Calculations on Rb2BaUTe4 (space group P2/m) with HSE06 yield a theoretical direct gap E_g^dir of 1.85 eV.
With HSE06, we obtain for AgTiMoO6 (space group P1) a theoretical direct gap E_g^dir of 1.88 eV.
With HSE06, we obtain for LaRhS3 (space group Pnma) a theoretical direct gap E_g^dir of 1.28 eV and a theoretical E_g (with SOC) of 1.28 eV.
Calculations on Cs2CoTeO6 (space group C2/m) with r2SCAN+U yield a theoretical direct gap E_g^dir of 1.91 eV and a theoretical E_g (with SOC) of 1.69 eV.
Calculations on Fr2NaLuBr6 (space group Fm-3m) with HSE06 yield a theoretical direct gap E_g^dir of 5.58 eV, a theoretical E_g (with SOC) of 5.47 eV and a theoretical smallest same-k valence-to-conduction gap with SOC of 5.47 eV.
With HSE06, we obtain for RbKSe5 (space group Cm) a theoretical direct gap E_g^dir of 1.83 eV and a theoretical E_g (with SOC) of 1.46 eV.
Calculations on Rb2KIrCl6 (space group P-3m1) with HSE06 yield a theoretical direct gap E_g^dir of 3.61 eV, a theoretical E_g (with SOC) of 3.41 eV and a theoretical smallest same-k valence-to-conduction gap with SOC of 3.41 eV.
Calculations on Ba3FeO5 (space group Fmmm) with HSE06 yield a theoretical direct gap E_g^dir of 0.94 eV.
Calculations on PCl5 (space group P4/n) with HSE06 yield a theoretical direct gap E_g^dir of 3.17 eV and a theoretical E_g (with SOC) of 3.17 eV.
With r2SCAN+rVV10, we obtain for Cs2TmLuS4 (space group P-3m1) (remark: 4f levels left out) a theoretical direct gap E_g^dir of 3.21 eV.
With HSE06, we obtain for C2H8NO3P (space group P2_12_12_1) a theoretical direct gap E_g^dir of 7.58 eV and a theoretical E_g (with SOC) of 7.50 eV.
With r2SCAN+rVV10, we obtain for C8H12ClNO6 (space group P-1) a theoretical direct gap E_g^dir of 4.22 eV.